Calculated properties

- C9H5N in P-1, triclinic, under 0.5 GPa pressure: r2SCAN+D3(BJ) softest optical mode frequency at q = 0 (negative if unstable) 28.81 cm⁻¹
- antifluorite Mg2Ge in Fm-3m, cubic, keeping the Mg2Si lattice: DFT-LDA softest optical mode frequency at q = 0 (negative if unstable) 229.0 cm⁻¹
- AgCoO2 in R-3m, rhombohedral: PET-MAD-S 1.6+D3(BJ) (machine-learned potential) softest optical mode frequency at q = 0 (negative if unstable) -27.25 cm⁻¹
- RbKLiAs in P2_1/m, monoclinic: PET-OMat-S (machine-learned potential) softest optical mode frequency at q = 0 (negative if unstable) 53.93 cm⁻¹